First-principles data

r2SCAN with HSE06's shift gives amorphous 54.3B2O3·18.1Al2O3·27.6ZnO (remark: a learned potential made the glass) a calculated Tauc gap of 5.84 eV and a refractive index at 633 nm of 1.581. r2SCAN with HSE06's shift predicts that amorphous 94.7SiO2·5.3Al2O3 (remark: a learned potential made the glass) has a calculated Tauc gap of 7.37 eV and a refractive index at 633 nm of 1.478. r2SCAN with HSE06's shift gives a-Al0.42Si0.38Hf0.2O1.415N0.25 (remark: a learned potential made the glass) a calculated Tauc gap of 5.08 eV and a refractive index at 633 nm of 1.778. r2SCAN with HSE06's shift predicts that amorphous Al50Si35Zr15 oxide (remark: a learned potential made the glass) has a calculated Tauc gap of 5.80 eV and a refractive index at 633 nm of 1.681. r2SCAN with HSE06's shift gives amorphous 49.3Ta2O5·25.4GeO2·25.4TiO2 (remark: a learned potential made the glass) a calculated Tauc gap of 4.55 eV and a refractive index at 633 nm of 2.071. r2SCAN with HSE06's shift gives amorphous 83.8HfO2·11.5SiO2·4.7Al2O3 (remark: a learned potential made the glass) a calculated Tauc gap of 5.61 eV and a refractive index at 633 nm of 2.013. r2SCAN with HSE06's shift gives amorphous La79Y21 oxynitride with 25% N (remark: a learned potential made the glass) a calculated Tauc gap of 2.97 eV and a refractive index at 633 nm of 2.282. r2SCAN with HSE06's shift predicts that amorphous Si78Ti22 oxide (remark: a learned potential made the glass) has a calculated Tauc gap of 4.87 eV and a refractive index at 633 nm of 1.607. r2SCAN with HSE06's shift predicts that amorphous 36.9Al2O3·58.2ZrO2·5Ta2O5 (remark: a learned potential made the glass) has a calculated Tauc gap of 5.23 eV and a refractive index at 633 nm of 1.960. r2SCAN with HSE06's shift gives amorphous 77.9HfO2·19.5MgO·2.6La2O3 (remark: a learned potential made the glass) a calculated Tauc gap of 5.57 eV and a refractive index at 633 nm of 2.040. r2SCAN with HSE06's shift gives amorphous 38.7PbO·7.5La2O3·53.8TeO2 (remark: a learned potential made the glass) a calculated Tauc gap of 3.49 eV and a refractive index at 633 nm of 2.158. r2SCAN with HSE06's shift predicts that amorphous 35TiO2·6ZrO2·59TeO2 (remark: a learned potential made the glass) has a calculated Tauc gap of 3.54 eV and a refractive index at 633 nm of 2.227. r2SCAN with HSE06's shift predicts that a-La0.5Al0.4Hf0.1O0.926N0.416 (remark: a learned potential made the glass) has a calculated Tauc gap of 3.70 eV and a refractive index at 633 nm of 2.139. r2SCAN with HSE06's shift gives amorphous 46Ta2O5·35SiO2·19TiO2 (remark: a learned potential made the glass) a calculated Tauc gap of 4.51 eV and a refractive index at 633 nm of 1.980. r2SCAN with HSE06's shift predicts that amorphous Ta65Sc35 oxide (remark: a learned potential made the glass) has a calculated Tauc gap of 4.82 eV and a refractive index at 633 nm of 2.129. r2SCAN with HSE06's shift predicts that a-Ge14As50Sb5Se31 (remark: a learned potential made the glass; this method failed a lab check: Tauc gap, between like materials) has a calculated Tauc gap of 1.02 eV. r2SCAN with HSE06's shift predicts that a-Ge24P14Te33Se29 (remark: a learned potential made the glass; this method failed a lab check: Tauc gap, between like materials) has a calculated Tauc gap of 0.990 eV. r2SCAN with HSE06's shift predicts that amorphous 49TiO2·51TeO2 (remark: a learned potential made the glass) has a calculated Tauc gap of 3.75 eV and a refractive index at 633 nm of 2.258. r2SCAN with HSE06's shift predicts that amorphous 53HfO2·25TiO2·22SrO (remark: a learned potential made the glass) has a calculated Tauc gap of 4.44 eV and a refractive index at 633 nm of 2.045. r2SCAN with HSE06's shift predicts that amorphous Al34B34Si32 oxynitride with 31% N (remark: a learned potential made the glass) has a calculated Tauc gap of 5.67 eV and a refractive index at 633 nm of 1.699. r2SCAN with HSE06's shift predicts that a-Si0.94Sr0.06O0.721N0.813 (remark: a learned potential made the glass) has a calculated Tauc gap of 4.86 eV and a refractive index at 633 nm of 1.804. r2SCAN with HSE06's shift predicts that amorphous Ge30Sb28Te29S13 (remark: a learned potential made the glass; this method failed a lab check: Tauc gap, between like materials) has a calculated Tauc gap of 0.464 eV. r2SCAN with HSE06's shift predicts that a-Ge9Si16Sb9Se66 (remark: a learned potential made the glass; this method failed a lab check: Tauc gap, between like materials) has a calculated Tauc gap of 1.99 eV. r2SCAN with HSE06's shift gives a-Sb46Te54 (remark: a learned potential made the glass; this method failed a lab check: Tauc gap, between like materials) a calculated Tauc gap of 0.558 eV.